Computed values

A 2D sheet of Bi4 Sb2 Se6 Te3 was studied in PBE+D3, where its ionization potential equals 5.69 eV. Within LDA (VWN), the palladium platinum sulfide PdPtS2 (I4_122, #98) (remark: doubtful: it includes the strain energy of another functional's geometry) is found to have a formation energy referenced to the P42/mmc phases of PtS and PdS of -0.557 meV atom⁻¹. the oP10-FeB4(001) surface (7.5 Å thick film) was studied in GGA-PBE (remark: doubtful), where its average DOS within approximately ±0.2 eV of the Fermi level equals 0.464 states/eV per atom. Within r²SCAN, a neutral cesium-site vacancy (V_Cs) in cesium iodide CsI (Fm-3m, #225) (supercell size: 32 atoms) is found to have a net spin magnetic moment per cell of 1 μ_B and a highest spin magnetic moment among all atomic sites of 0.082 μ_B. Within GGA-PBEsol, a nitrogen dopant on an oxygen site (N_O) (site 2 of 2) in scandium zinc tin oxide Sc2ZnSnO6 (R3, #146) (N doping level: 16.7%) is found to have a cell parameter a of 5.383 Å, a lattice parameter c of 14.27 Å, a mean dopant–neighbour distance over the 4 closest atoms of 2.180 Å and a relative variation of the volume per atom of 1.696 %. the C1 O2(0001) surface (P3_121, #152) (7.7 Å thick film) was studied in GGA-PBE, where its E_surf equals -1.08 J m-2. The (110) surface of Li-Mg-Pt compound LiMg2Pt (Fm-3m, #225) (4.5 Å thick film) was studied in GGA-PBE, where its computed bandgap equals 0.00 eV. Within MACE-MPA-0 (machine-learned potential), As3 Br2 I1 Nb3 (Cm, #8) is found to have a G_VRH of 10.61 GPa, a Hill-averaged Young's modulus of 25.48 GPa and a largest normal-mode wavenumber at the simulation cell's Brillouin-zone center of 215.0 1/cm. Within GGA-PBE, the ordered In0.5Ga0.5P0.5Sb0.5(11-20) surface (P3m1, #156) (6.4 Å thick film) is found to have a CBM depth below vacuum of 4.56 eV. Within LDA, a neutral native nitrogen interstitial (N_i) in tantalum nitride Ta4N5 (I4/m, #87) (36-atom simulation cell, Ta-rich chemical potentials) (remark: doubtful: it includes the strain energy of another functional's geometry) is found to have a defect formation enthalpy ΔHf of 4.35 eV. Within GGA-PBEsol, the (0001) surface of In (P63/mmc) (13.6 Å film) (remark: doubtful) is found to have an average DOS within approximately ±0.2 eV of the Fermi level of 0.542 states/eV per atom. A neutral aluminum-site vacancy (V_Al) (site 3 of 3) in ordered Sc0.125Ga0.5Al0.375N (Pm, #6) (pure-element reservoirs, 32-atom supercell) was studied in GGA-PBEsol (remark: doubtful: the cell isn't fully relaxed), where its defect formation enthalpy ΔHf equals 8.98 eV.